Simulation summary

* Ag2PbSnO4 in P-6m2: r²SCAN (remark: doubtful) smallest first-neighbour distance of tin 1.946 Å, first-shell Sn bond distance (max.) 1.946 Å
* Cu4SnGeTe6 in #8: r²SCAN smallest first-neighbour distance of tin 2.766 Å, first-shell Sn bond distance (max.) 2.861 Å
* SnGe5SeTe5 in Cm: r²SCAN smallest first-neighbour distance of tin 2.820 Å, first-shell Sn bond distance (max.) 3.380 Å
* Sn3GeTe4 in #13: r²SCAN smallest first-neighbour distance of tin 3.056 Å, first-shell Sn bond distance (max.) 3.394 Å
* Pd4Cu3Sn2 in #12: r²SCAN smallest first-neighbour distance of tin 2.659 Å, first-shell Sn bond distance (max.) 2.944 Å
* La4SnPbO10 in #10: HSE06 smallest first-neighbour distance of tin 2.060 Å, first-shell Sn bond distance (max.) 2.156 Å
* SnGePb4 in #8: r²SCAN smallest first-neighbour distance of tin 2.656 Å, first-shell Sn bond distance (max.) 2.929 Å
* Cu7Sn3 in #12: r²SCAN smallest first-neighbour distance of tin 2.642 Å, first-shell Sn bond distance (max.) 3.079 Å